Within transition-state theory on RPBE//r²SCAN+rVV10, the ligand transfer F* + SiCl3(CH3) → Cl* + SiFCl2(CH3), which hands Cl to a top Si atom (originally bonded to 3 O and 1 F) on α-cristobalite SiO2(101) with 4.9 F per nm² (1.63 nm² cell) (remark: r2SCAN+rVV10 missed its lab check on barriers) is found to have a log10 of the reaction rate per free site (s⁻¹) from the gas at 1 Torr and 150 °C of -29.9, a log10 of the reaction rate per free site (s⁻¹) from the gas at 1 Torr and 250 °C of -24.1 and a log10 of the reaction rate per free site (s⁻¹) from the gas at 1 Torr and 350 °C of -20.1.

Within HSE06 on r²SCAN+rVV10 geometries, wurtzite Al0.67Sc0.33N with La on 16.7% of the cation sites ((0001) film at 0% biaxial strain, one quasi-random Al24Sc16La8N48 cell, uniform polarization reversal through the layered hexagonal structure) (remark: not checked against measurements) is found to have a ΔEsw (switching barrier) of 255.4 meV per formula unit.

An In atom (neighbours O at 2.04, 2.06, 2.07 and 2.09 Å; nearest metal In at 3.04 Å; 2.32 Å from the defect) at an O vacancy (charge +1; the missing O was bonded to 2 In and 1 Ga; nearest metals Ga at 1.8 Å, In at 2.3 Å, In at 2.6 Å, Zn at 2.7 Å and Ga at 3.1 Å) in low-density a-InGaZnO4 model with ρ = 4.75 g·cm⁻³ was studied in LAK on r²SCAN geometries (remark: not checked against measurements; a learned potential made the glass; the isotropic part lacks core polarization; this form is never the stable one in HSE06), where its isotropic part of the ¹¹⁵In hyperfine tensor equals 177 MHz, its ¹¹⁵In hyperfine coupling tensor principal component (smallest in magnitude) equals 163 MHz, its ¹¹⁵In A-tensor principal value (middle by absolute value) equals 168 MHz and its ¹¹⁵In A-tensor principal value (largest by absolute value) equals 200 MHz.

An O atom (bonded to 2 Ga and 1 Zn; to 3 Ga and 1 Zn without the defect; 2.42 Å from the defect) at interstitial H (charge +1; as a hydroxyl; nearest metals Ga at 2.5 Å, Ga at 2.5 Å, Zn at 2.5 Å, Zn at 2.5 Å and Ga at 2.6 Å) in amorphous gallium-zinc oxide (5:1 Ga:Zn) was studied in HSE06 on r²SCAN geometries (remark: such values missed their lab check; a learned potential made the glass; includes a lasting rearrangement of the glass), where its NQCC C_Q for ¹⁷O equals 5.09 MHz.

one Sb atom on free-standing pristine monolayer 1H-WSe2 was studied in rev-vdW-DF2 on r²SCAN+rVV10 geometries (remark: the same calculation in r2SCAN+rVV10 missed its lab check), where its E_sheet + E_free atom − E_sheet+atom at the most stable site equals 0.30 eV and its transition-state energy for penetration relative to the free atom equals 4.84 eV.

Pt on Si's site next to interstitial F in diamond cubic Si [Fd-3m] (charge 0, spin 1/2, about Cs symmetry, nucleus: Si with 3 Si at 2.34 to 2.36 Å and 1 Pt at 2.35 Å, 2.35 Å from the atom with the most spin, mean of 2 alike) was studied in HSE06 (remark: sensitive to the k-mesh; rough, as it's sensitive to the k-mesh; the isotropic part lacks core polarization), where its eigenvalue of A(²⁹Si) closest to zero equals -75.0 MHz, its ²⁹Si principal hyperfine coupling constant (intermediate in magnitude) equals -76.6 MHz and its largest-magnitude principal value of the ²⁹Si hyperfine tensor equals -128 MHz.

Within r²SCAN+rVV10, the reaction MoOCl4 → MoOCl3* + Cl* (dissociative adsorption) on bare Al(111) facet (1.10 nm² cell) (remark: a structure isn't fully relaxed) is found to have a net charge of the reacting Al atom from Bader analysis of the transition state of -0.20 e, a net charge of the reacting Mo atom from Bader analysis of the transition state of 1.71 e and a net charge of the reacting Cl atom from Bader analysis of the transition state of -0.80 e.

Within r²SCAN+rVV10, the band of the O-H stretch of hydrogen-bonded OH bonded to two Hf (the lower in wavenumber of 2 such; one mode per cell) at the reacting site after the step O-H* + HfI4 → O-HfI3* + HI on hydroxylated (-111) face of monoclinic-phase HfO2 with singly coordinated OH at 2.3 nm⁻² and bridging OH at 2.3 nm⁻² (1.3 nm² cell) (remark: the product may have lower forms) is found to have an avg. bond length (stretching bonds) of 1.005 angstrom, a longitudinal Cartesian force constant between the bonded atoms of 31.1 eV/Å² and a length of the H···O hydrogen bond of 1.65 angstrom.